formula  space group  method  remark  harmonic mean of the directional hole effective masses [mₑ]
Al3GaAs3Sb  Pmm2, no. 25  mBJ  -  0.266
GaKPH  P3m1, no. 156  r²SCAN+D4  doubtful  0.330
AsSeCl  R3m  r²SCAN+D3(BJ)  -  0.802
AgNa2RbSO  Pmn21, no. 31  LDA  -  1.891